Simulation summary

Within B3LYP-D4/C-PCM, the first transition state in the aqueous cleavage of the B-O bond of B(OH)2-OSi(OH)3 (a cluster model of borosilicate glass) by OH⁻ (6 further explicit waters, etchant at 1 mol/L, associative path; at this point: B-O forms) is found to have a B-O bond distance (bond to the leaving group) of 1.410 Å, an imaginary frequency (absolute value) of 224 cm⁻¹, a r(B–O, forming) of 1.936 Å and an entering group–reaction centre–leaving group angle of 101 degrees. Within LAK with a full core hole on r2SCAN geometries, an O atom (neighbours Zn at 2.09 Å (which has 4 O), In at 2.11 Å (5 O), Zn at 2.15 Å (5 O), In at 2.17 Å (6 O)) in amorphous In-Zn mixed oxide with a molar In-to-Zn ratio of 5:1 (defect-free, quenched sample 3, 1 eV broadening, energy scale calibrated to ZnO's measured peak) (remark: not checked against measurements; a learned potential made the glass) is found to have an oxygen K-edge photoabsorption cross section at peak 1 of 2 of 0.91 Mb and a peak absorption cross section at the oxygen K edge (2nd peak out of 2) of 0.94 Mb. Within transition-state theory on r2SCAN+rVV10, the reaction O-H* + O-NbCl4* → (O)2NbCl3* + HCl (later ligand exchange; following O-H* + NbCl5 → O-NbCl4* + HCl; the grafted Nb is bonded to one O and one OH of the surface) on amorphous SiO2 with 4.1 OH per nm² (1.45 nm² cell) (remark: this method missed its lab check on barriers; a higher saddle may lie on the way; one patch of a glass that a learned potential made; the products lie above the transition state) is found to have a log10 of the rate coefficient for crossing the barrier, in s⁻¹, at 100 °C of 5.9, a log10 of the rate coefficient for crossing the barrier, in s⁻¹, at 200 °C of 7.2, a log10 of the rate coefficient for crossing the barrier, in s⁻¹, at 300 °C of 8.1 and a log10 of the rate coefficient for crossing the barrier, in s⁻¹, at 400 °C of 8.7. Within ωB97M-V/SMD//B3LYP-D4, the first transition state for cleavage of the Si–Ge bond in the SiGe cluster model SiH2(GeH3)-GeH3 by OH⁻ in aqueous solution (4 further explicit waters, etchant at 1 mol/L, associative path; at this point: Si-O forms) is found to have a Wiberg bond order between the central Si and the leaving Ge of 0.98, an IAO net charge q(Si) of the central atom of 0.37 e, an IAO charge on the leaving Ge of 0.21 e and a Wiberg bond index of the forming Si–O bond of 0.17. The etch step (*Ge)(*Si)(*SiCl)SiCl + Cl(g) → (*Si)(*SiCl)SiCl2 + *Ge• (Cl• breaking the Si-Ge back bond, from the Si side; Ge in place of one of the site's Si neighbours) on Si(100)-(2×1), with one Cl on each dimer atom (1.18 nm² cell) was studied in r2SCAN+rVV10 (remark: not checked against measurements; without the halogen atom's spin-orbit coupling), where its adsorption energy of the reactant in the initial state, negative when bound equals -0.28 eV. Mo(PF3)5 adsorbed on Mo(110) with an O precoverage of 6.8 nm⁻² (1.75 nm² cell) was studied in r2SCAN+rVV10//rev-vdW-DF2 (remark: the same calculation in rev-vdW-DF2 missed its lab check on clean surfaces; a bond is so stretched that an adsorbate may be little more than its pieces), where its reaction energy to form it from solid molybdenum and gaseous HF, PH3 and H2 equals -11.85 eV. Within harmonic transition-state theory on r2SCAN+rVV10//rev-vdW-DF2, the reaction SiIN(C(CH3)(NCH3))(CH3)* → SiN(C(CH3)(NCH3))(CH3)* + I* on Ni/Si-terminated NiSi(010) (axes b < a < c) (remark: the same calculation in rev-vdW-DF2 missed its lab check on barriers) is found to have a log10 of the forward rate coefficient in s⁻¹ at 200 °C of 11.8, a log10 of the forward rate coefficient in s⁻¹ at 300 °C of 11.9, a log10 of the forward rate coefficient in s⁻¹ at 400 °C of 11.9 and a log10 of the reverse rate constant in s⁻¹ at 300 °C, per site at unit coverages of 8.8. Within r2SCAN meta-GGA, an In atom (bonded to 5 O at 2.04 to 2.26 Å) in amorphous In-Ga-Zn-O (In:Ga:Zn = 5:1:3) (defect-free, quenched sample 5) (remark: such values missed their lab check, which had only other elements; a learned potential made the glass) is found to have an indium-115 quadrupolar coupling C_Q of 339 MHz and an EFG asymmetry parameter η of 0.85. A C atom (bonded to 3 H and S) of intact adsorbed MeSH on hydroxylated monoclinic ZrO2(-111), with 4.5 bridging OH per nm² (coverage 0.75 per nm²) was studied in HSE06 ΔSCF on r2SCAN+rVV10 geometries (remark: not checked against measurements; at best metastable, as a reacted form is lower), where its core-level C 1s binding-energy shift (relative to C bonded to 3 H and S in gaseous MeSH) equals -1.00 eV. isolated Al(ads) on biaxially strained Ir(111) (ε = −1.5%, compressive) was studied in r2SCAN+rVV10 (remark: not checked against measurements), where its surface migration energy by the hopping mechanism, easiest direction equals 0.218 eV. Within LAK ΔSCF on r2SCAN geometries, an O atom (bonded to 3 Al at 1.77 to 1.88 Å; 2.4 Å from the defect's centre; 3.7 Å into the amorphous Al2O3 from the electrode's outer plane) at an O vacancy (2.2 Å into the amorphous Al2O3 from the electrode's outer plane) in a stack of non-crystalline Al2O3 confined between the (001) faces of two TiN electrodes (remark: atoms' shifts narrowly missed their lab check; one small model of the interface; the stack has a lower, rebuilt form; the oxide's binding energies are probably too high) is found to have an O 1s XPS peak position in binding energy (EF = 0, calibrated to one measured peak) of 532.77 eV. MoCl5* → MoCl4* + Cl* on Mo-precovered, Si-terminated tetragonal MoSi2(112) (19.4 Mo/nm²) (1.24 nm² cell) was studied in harmonic transition-state theory on optB88-vdW//rev-vdW-DF2 (remark: the same calculation in rev-vdW-DF2 missed its lab check on clean surfaces' barriers; an adsorbed state may be short-lived; it may split as it lands; the surface itself rearranges; the layer rearranges into a lower form than its reference; the saddle has no imaginary mode on a rigid slab; further bonds break past the saddle), where its log10 of the reverse rate constant in s⁻¹ at 300 °C, per site at unit coverages equals -4.6. A Ga atom (neighbours O at 1.81, 1.82, 1.83 and 2.00 Å; nearest metal In at 2.96 Å; 2.51 Å from the defect) at interstitial H (charge +1; as a hydroxyl; nearest metals Zn at 2.3 Å, Ga at 2.5 Å, Ga at 2.6 Å, In at 2.6 Å and In at 2.9 Å) in amorphous In-Ga-Zn-O (In:Ga:Zn = 2:1:3) was studied in HSE06 on r2SCAN geometries (remark: such values missed their lab check; a learned potential made the glass), where its ⁷¹Ga C_Q equals 27.9 MHz and its EFG asymmetry parameter η equals 0.26. Within detailed balance with unit sticking on rev-vdW-DF2, adsorbed Al(Me-amd)Cl2 on Al3Sc(111) with Al/Sc termination (Me-amd: N,N'-dimethylacetamidinate) (remark: this method missed its lab check on binding energies; a pose with a barely broken bond is lower; some starts fell apart, so it may be short-lived) is found to have a log₁₀ of the desorption rate coefficient in s⁻¹ at 400 °C of 8.2. the aqueous cleavage of the Si-C bond of Si(OH)2-CH2 in the ring Si(OH)2CH2(SiH2CH2) (a cluster model of SiC or SiCO) by HF (3 further explicit waters, etchant at 1 mol/L, associative path) was studied in DLPNO-CCSD(T)/CBS//B3LYP-D4 plus ωB97M-V/SMD solvation (remark: this method missed its lab check; the change with temperature is unreliable), where its log10(k_Eyring/s⁻¹) per bond at 80 °C with 1 mol/L etchant equals -4.2. Within HSE06 hybrid DFT, Ge on Zr's site in ZrSiO4 (I41/amd) is found to have a dNN(Ge–O) at q = +2 of 1.85 Å, a germanium displacement from the lattice site in the +2 charge state of 0.50 Å, a dNN(Ge–O) at q = 0 of 1.92 Å, a germanium displacement from the lattice site in the 0 charge state of 0.32 Å, a dNN(Ge–O) at q = -2 of 2.24 Å and a germanium displacement from the lattice site in the -2 charge state of 0.01 Å.